## Ca4Ni3C3N2(010) surface (C2/m), Ca4Ni3C3N2-terminated, with Ca4Ni3C3N2 beneath
r2SCAN results
azimuthally averaged tensile surface stress: 0.3 N/m

## La3MgBi5 (P63/mcm), (10-11) surface, ending in half a plane of LaBi over Bi
r2SCAN+rVV10 results
azimuthally averaged tensile surface stress: 0.7 N/m